Simulation summary

Within hybrid DFT (HSE06), CuAs2 (P21/c) is found to have a net magnetization of 0.00 μB per atom.

Within r²SCAN+rVV10, tetragonal titanium diantimonide (I4/mcm) is found to have a net magnetization of 0.00 μB per atom.

Within DFT-PBEsol, cubic Hf4Pd3Se (Im-3m) is found to have a net magnetization of 0.00 μB per atom.

orthorhombic lithium metatantalate (Pnna) was studied in DFT (r2SCAN), where its net magnetization equals 0.00 μB per atom.

Cs3InSb2 (C2/m) was studied in r²SCAN+rVV10, where its net magnetization equals 0.00 μB per atom.

Within r²SCAN+U, monoclinic CaMnSi2O6 (C2/c) is found to have a net magnetization of 0.00 μB per atom.

tetragonal Ni3CdZn2Al12 (P4/mmm) was studied in DFT (r2SCAN), where its net magnetization equals 0.00 μB per atom.

trigonal WBSe3 (P-3m1) was studied in r²SCAN+rVV10, where its net magnetization equals 0.00 μB per atom.

Within DFT (r2SCAN), alpha-TeO2 (P41212) is found to have a net magnetization of 0.00 μB per atom.

trigonal Sc3Ni2AuSiSb2 (P3m1) was studied in DFT (r2SCAN), where its net magnetization equals 0.00 μB per atom.

Within DFT (r2SCAN), orthorhombic yttrium sesquisulfide (Pnma) is found to have a net magnetization of 0.00 μB per atom.

Within DFT (r2SCAN), rhombohedral NaLaPt2O6 (R3) is found to have a net magnetization of 0.00 μB per atom.

orthorhombic TlGeTe2 (Pbam) was studied in r²SCAN+rVV10, where its net magnetization equals 0.00 μB per atom.

orthorhombic FeCoNi2 (Pmmn) was studied in DFT (r2SCAN), where its net magnetization equals 1.45 μB per atom.

orthorhombic YMgHf2N4 (Imma) was studied in DFT (r2SCAN), where its net magnetization equals 0.00 μB per atom.

Within r²SCAN+rVV10, orthorhombic Tl2Zn3Te4 (Ibam) is found to have a net magnetization of 0.00 μB per atom.

monoclinic ZnGa2ZrN4 (Pc) was studied in DFT (r2SCAN), where its net magnetization equals 0.00 μB per atom.

Within r²SCAN+U, Ni(BrO3)2 (P3) (remark: the magnetic order is undecided) is found to have a net magnetization of 0.22 μB per atom.

Within DFT (r2SCAN), tetragonal Sc23VO32 (P4/mmm) (remark: the magnetic order is undecided) is found to have a net magnetization of 0.02 μB per atom.

orthorhombic Cs2Sb (Pnma) was studied in r²SCAN+rVV10, where its net magnetization equals 0.00 μB per atom.

Li2SrSiTe4 (I-42m) was studied in r²SCAN+rVV10, where its net magnetization equals 0.00 μB per atom.

Within r²SCAN+D4, tetragonal TeSeO4 (P42/m) is found to have a net magnetization of 0.00 μB per atom.

Within DFT (r2SCAN), monoclinic GaAlO3 (C2/m) is found to have a net magnetization of 0.00 μB per atom.

Within DFT (r2SCAN), Th2C3 (I-43d) is found to have a net magnetization of 0.00 μB per atom.